DFT results

Si dangling bond (backed by two O and one Ge) with added F near the interface of SiO2 on Ge(001), depth in a-SiO2 = 1.1 Å, relative to interface 2 by DFT (r2SCAN) (remark: one site in one model; the site was built around H, so may be tight; a lower structure may be missing; not checked against measurements) => defect passivation energy with chemical potentials set by F2 molecules (Fermi energy at Ge midgap, negative if exothermic) -4.84 eV, passivation reaction energy ΔEr (products minus reactants, HF source, 1/2 H2 by-product, EF at mid-gap of Ge) -2.02 eV
Rh (space group Fm-3m), Mg on Rh's site at the intrinsic stacking fault on (111) by DFT (r2SCAN) (remark: this method missed its lab check) => Δγ per 1% of sites (dilute random solution estimate) -14.5 mJ/m²
Si-O bond breaking by H2O, with assistance from HF, in the water-solvated Si(OSiH3)2F-OSiH3 cluster model of SiO2, 3 additional explicit water molecules, 1 M etchant, associative mechanism by ωB97M-V/C-PCM//B3LYP-D4 (remark: this method missed its lab check) => Gibbs energy of activation at 25 °C taken as the largest increase from the reactants or any preceding minimum 81.7 kJ mol⁻¹, log10 of the per-bond transition state theory rate in s⁻¹ at 25 °C in 1 M etchant -1.5
an isolated pair of neutral Sc and Mn atoms, lowest electronic state found by scalar-relativistic r2SCAN => energy of the next electron configuration found above the lowest at 0.2 Å separation 0.08 eV, energy of the next electron configuration found above the lowest at 0.25 Å separation 0.42 eV, energy of the next electron configuration found above the lowest at 0.4 Å separation 0.79 eV, energy of the next electron configuration found above the lowest at 0.45 Å separation 0.32 eV, energy of the next electron configuration found above the lowest at 0.5 Å separation 0.06 eV, energy of the next electron configuration found above the lowest at 0.7 Å separation 0.90 eV